- wurtzite GaN in P6_3mc, Hf_Ga defect, defects of charge +1, no scattering by free electrons or holes, mean over crystal directions: PBEsol (partly with r2SCAN force constants) + T-matrix and Boltzmann transport (remark: the same calculation in r2SCAN missed its lab check on dopants that give free carriers; the defect's scattering is probably a little low; from a small supercell, whose images affect the defect strongly) concentration of defects at which the phonon thermal conductivity at 300 K falls by 10% 4.9e+18 per cm³, concentration of defects at which the phonon thermal conductivity at 300 K falls by 50% 7.6e+19 per cm³
- 3C-SiC, Na_i defect, defect charge +1, carrier-phonon scattering not included: PBEsol (partly with r2SCAN force constants) + T-matrix and Boltzmann transport (remark: the same calculation in r2SCAN missed its lab check on dopants that give free carriers; the defect's scattering is probably a little low; may not be converged in the phonon mesh) concentration of defects at which the phonon thermal conductivity at 300 K falls by 10% 7e+18 per cm³, concentration of defects at which the phonon thermal conductivity at 300 K falls by 50% 1.2e+20 per cm³
- zinc-blende GeSi in F-43m, Ru on Si's site, ordered model, neutral: HSE06 (partly with r2SCAN force constants) + T-matrix and Boltzmann transport (remark: the same calculation in r2SCAN missed its lab check; from a small supercell, whose images affect the defect strongly; the real, disordered material conducts heat much less well) concentration of defects at which the phonon thermal conductivity at 300 K falls by 10% 2.8e+18 per cm³, concentration of defects at which the phonon thermal conductivity at 300 K falls by 50% 5.9e+19 per cm³
- corundum (Al2O3), Au_Al defect, defects of charge +2, no scattering by free electrons or holes, mean over crystal directions: HSE06 (partly with r2SCAN force constants) + T-matrix and Boltzmann transport (remark: the same calculation in r2SCAN missed its lab check on dopants that give free carriers; the defect's scattering is probably a little low; may not be converged in the phonon mesh) concentration of defects at which the phonon thermal conductivity at 300 K falls by 10% 1.4e+19 per cm³, concentration of defects at which the phonon thermal conductivity at 300 K falls by 50% 2.2e+20 per cm³